## SiTaW (Pnma), neutral W vacancy defect, 24-atom cell
HSE06 hybrid DFT results
electronic density of states near the Fermi level (within about 0.4 eV): 0.382 states/eV per atom

## Ga6PtSr (P4/mmm)
vdW-DF3-opt2 results
electronic density of states near the Fermi level (within about 0.4 eV): 0.306 states/eV per atom

## Fe4Al3Si (P4/mmm), In substituting for Al (14-fold site), 1 in 12
optB86b-vdW results
electronic density of states near the Fermi level (within about 0.4 eV): 1.038 states/eV per atom
spin polarisation in the vicinity of the Fermi level: -8.12 %
total spin magnetic moment of the cell: 1.569 μB
max. atomic spin moment ms: 0.785 μB

## In2ScZn (Cmcm)
HISS results
electronic density of states near the Fermi level (within about 0.4 eV): 0.313 states/eV per atom

## BiIn (Cmce)
HSE06 hybrid DFT results
electronic density of states near the Fermi level (within about 0.4 eV): 0.502 states/eV per atom

## IrRhTi4 (P4/mmm), neutral Rh antisite on the Ir site, 24-atom cell
DFT-LDA results
electronic density of states near the Fermi level (within about 0.4 eV): 0.644 states/eV per atom

## Cu4MnPd (F-43m), neutral Cu vacancy defect, 24-atom cell
DFT-LDA results
electronic density of states near the Fermi level (within about 0.4 eV): 0.492 states/eV per atom
spin polarisation in the vicinity of the Fermi level: -24.09 %
total spin magnetic moment of the cell: 16.23 μB
max. atomic spin moment ms: 3.722 μB

## Cu11In9 (P2/m)
r2SCAN+SOC results
electronic density of states near the Fermi level (within about 0.4 eV): 0.243 states/eV per atom

## C8Si5W3 (Cm), neutral W vacancy defect (site 2 of 3), 32-atom cell
vdW-DF results
remark: doubtful: the average over energy may be far from the value at the Fermi level itself, and can even change the other way
electronic density of states near the Fermi level (within about 0.4 eV): 0.186 states/eV per atom

## ScCuAg4 (R3m)
r2SCAN meta-GGA results
electronic density of states near the Fermi level (within about 0.4 eV): 0.512 states/eV per atom

## AlCu2Mg9Pd4 (Cm), middle pair
r2SCAN meta-GGA results
electronic density of states near the Fermi level (within about 0.4 eV): 0.320 states/eV per atom
E_int of the pair (< 0 for attraction): 0.005 eV

## Pt2Te3 (C2/m), Al at the Pt position (next to 3 Pt and 3 Te), 1 in 12
DFT (PBEsol) results
electronic density of states near the Fermi level (within about 0.4 eV): 0.371 states/eV per atom

## Au13Cu3 (Amm2), neutral Cu vacancy defect (next to 10 Au and 2 Cu), 32-atom cell
r2SCAN meta-GGA results
electronic density of states near the Fermi level (within about 0.4 eV): 0.270 states/eV per atom

## Mo5Cr4 (I4/mmm), W substituting for Mo (14-fold site), 10% W
DFT (PBEsol) results
electronic density of states near the Fermi level (within about 0.4 eV): 0.786 states/eV per atom

## Ga3Pd2Y2 (C2/m)
DFT (PBEsol) results
electronic density of states near the Fermi level (within about 0.4 eV): 0.569 states/eV per atom

## AgAu4Ca2Ga3 (P-4m2), neutral Ga self-interstitial, 30-atom cell
DFT (PBEsol) results
electronic density of states near the Fermi level (within about 0.4 eV): 0.400 states/eV per atom